Sr-ended orthorhombic perovskite-structured SrSnO3 (010) with an Ir (001) overlayer by r²SCAN+rVV10 with HSE06 band edges -> barrier height Φ_Bn 0.86 eV
TaN on α-Ga2O3 (0001) by r²SCAN with HSE06 band edges (remark: this method failed its lab check) -> barrier height Φ_Bn 0.70 eV, barrier height Φ_Bp 3.93 eV